DFT results

Compound	Space group	Theory	Remark	Result
Ba1 Ni2 Zn1	Pmma	r2SCAN meta-GGA	-	unscreened plasma energy of free electrons 3.37 eV; least unscreened plasma energy over polarisations 2.17 eV; lowest plasmon 10.22 eV; plasmonic quality −ε1/ε2 at 633 nm 0.07; sunlight absorbed by an opaque piece 45 %; daylight through a 10 nm film 30 %
K2 Np1 O5 Tl1	Immm	r2SCAN meta-GGA	-	distance to the next valence band 0.05 eV
Nb1 Pt1 Rh1 Zn1	I-4m2	r2SCAN meta-GGA	metallic, and in good metals electrons carry most of the heat	electronic thermal conductivity by Wiedemann Franz at 300 K 26 W/(m K); bulk over shear modulus 2.93; longitudinal sound speed 5.12 km/s; transverse sound speed 2.48 km/s; mean sound speed 2.79 km/s; Debye temperature 337 K; minimum lattice thermal conductivity 0.93 W/(m K)
In2 Te3 U1	C2/m	r2SCAN+rVV10	-	site moments (U) 2.38 μB
C7H6AgF3N4O3S	P21	r2SCAN+rVV10	-	electrons per atom (filled shells, F 2p) 5.1; band centre from the valence band top (filled shells, F 2p) -6.97 eV
EuPt4B	P6/mmm	r2SCAN meta-GGA	-	electrons per atom (filled shells, B 2p) 2.5; band centre from the Fermi level (filled shells, B 2p) -5.26 eV
Mn1 Nb2 Ni3	P63/mmc	r2SCAN meta-GGA	-	elastic constant (C11) 343 GPa; elastic constant (C12) 108 GPa; elastic constant (C13) 130 GPa; elastic constant (C33) 342 GPa; elastic constant (C44) 92.4 GPa
Ag2AuSn	I-4m2	r2SCAN meta-GGA	-	interband ε2 (3 eV) 10; interband ε2 (5 eV) 4.2
TlFe(AsO4)2	I-4m2	r2SCAN+U	-	electron density of states mass 1.9 m_e; effective density of conduction states at 300 K 6.8e+19 per cm³; distance to the next conduction band of its spin 0.00 eV; hole mass 2.1 m_e; hole density of states mass 4.0 m_e; effective density of valence states at 300 K 2e+20 per cm³
Ca2 Cu1 Rh1 Sn4	Amm2	r2SCAN meta-GGA	-	nearest neighbours (Rh–Sn) 2.73 Å; nearest neighbours (Cu–Sn) 2.74 Å; nearest neighbours (Ca–Rh) 3.06 Å; nearest neighbours (Ca–Cu) 3.09 Å
Ba5 Br6 Ge1 O4	C2/c	r2SCAN+rVV10	-	energy of formation -2.67 eV per atom
O7 Rb2 Sc4	P-31m	r2SCAN shifted to the HSE06 gap	-	refractive index at long wavelengths 1.86; electronic permittivity 3.48; refractive index at 589 nm 1.89; birefringence at long wavelengths 0.014; birefringence at 589 nm 0.014; Abbe number 42
Hf1 Pt7	I4/mmm	r2SCAN meta-GGA	-	mean Bader charge (Hf) 2.01 e; mean Bader charge (Pt) -0.29 e
Ti4ZnAl5	P4/m	r2SCAN meta-GGA	-	nearest neighbours (Ti–Zn) 2.71 Å; nearest neighbours (Al–Al) 2.74 Å
Ge2 N1 Sc2 Ti2	I4/mmm	r2SCAN meta-GGA	-	mean Bader charge (Sc) 1.55 e; mean Bader charge (Ti) 1.35 e; mean Bader charge (Ge) -1.94 e; mean Bader charge (N) -1.91 e
Al2 O7 V2	C2/c	r2SCAN+U	-	volume 11.4 Å³ per atom